Computed values

Within r2SCAN+D3(BJ), Zr4SSe7 (Pm) is found to have an average Zr-site bond length (6 nearest neighbors) of 2.674 Å.

Te (Pm-3m) (ε_biax = -1.2% in the (001) plane) was studied in PET-OMAD-S (machine-learned potential), where its ΔE vs. the undeformed cell equals 2.395 meV atom⁻¹ and its average in-plane stress (tensile positive) equals -1.066 GPa.

Within DFT-HSE06, GeAs2S2Te2 (I-4m2) is found to have a calculated band-gap energy of 0.00 eV.

Within DFT-PBE, ordered In0.2Al0.8Sb (Cm) is found to have a directionally averaged hole effective mass (harmonic mean) of 0.156 m₀.

TiMo2 (Fmmm) was studied in DFT-PBEsol, where its D(E) averaged from about 0.2 eV below to about 0.2 eV above EF equals 1.019 states/eV per atom and its mean Fermi speed equals 4.680 10⁵ m/s.

Within DFT-PBEsol, GeSn3O4 (Cm) (at 2 GPa) is found to have a directionally averaged hole effective mass (harmonic mean) of 0.984 m₀.

In7P5As2 (C2) (C2 order with 48% unlike pairs) was studied in SCAN (remark: doubtful: it includes the strain energy of another functional's geometry), where its formation energy from the elements equals -0.33 eV/atom.

Within DFT-PBEsol, a nanosheet of MoSeTe (biaxial strain ε∥ = -0.75%) is found to have a mean NN distance of 2.588 Å, a height difference Δz between the highest and lowest atoms of 3.933 Å, a shortest Mo–neighbor distance in the first coordination shell of 2.491 Å and a maximum first-shell Mo–neighbour separation r_max of 2.795 Å.

Within PBEsol+D3(BJ)-ATM, quartz (SiO2) (P3221) (+3% (0001) biaxial strain, out-of-plane dimension fixed) is found to have a minimum optical phonon frequency ω_min at the Γ point (imaginary modes negative) of 111.8 cm-1, an orientationally averaged electronic relative permittivity εr,∞ of 2.464, a static refractive index n(0) averaged over directions of 1.570 and an optical anisotropy Δn (ne − no) of 0.002. Experiment gives unstrained SiO2 (quartz, P3121) a refractive index of 1.55 (visible range) and a size of the birefringence of 0.009 (approximate value). Experiment gives unstrained SiO2 (α-quartz, P3121) an electronic permittivity of 2.4.

KLaTi2O6 (Pmm2) (cell parameters taken from KLaHf2O6) was studied in DFT-PBEsol (remark: doubtful), where its directionally averaged hole effective mass (harmonic mean) equals 1.578 m₀.

LuAgOS (I-4m2) was studied in DFT-PBE, where its atomic volume equals 17.7 A^3/atom.

InS (F-43m) (under an applied pressure of 1.5 GPa) was studied in DFT (LDA), where its D(E) averaged from about 0.2 eV below to about 0.2 eV above EF equals 0.632 states/eV per atom, its mean Fermi speed equals 4.421 10⁵ m/s and its ΔH relative to C2/m equals 396.9 meV atom⁻¹.

ordered Ba0.5Sr0.5HfO3 (P4/mmm) was studied in DFT-PBE, where its atomic volume equals 14.5 A^3/atom.

ordered InAs0.5Sb0.5 (P-4m2) was studied in DFT (LDA), where its formation energy from the elements equals -0.14 eV/atom.

ordered Ge0.25Si0.75 (P-4m2) (ε_biax = +3% in the (100) plane) was studied in DFT-PBEsol, where its minimum optical phonon frequency ω_min at the Γ point (imaginary modes negative) equals 123.1 cm-1.

Hf2N2O (Cmc21) was studied in DFT-PBE, where its theoretical density equals 6.554 g/cm3, its mean NN distance equals 1.986 Å, its unit-cell parameter a equals 10.92 Å, its b lattice parameter equals 6.382 Å, its cell parameter along the c axis equals 5.829 Å and its average Hf-site bond length (4 nearest neighbors) equals 2.025 Å.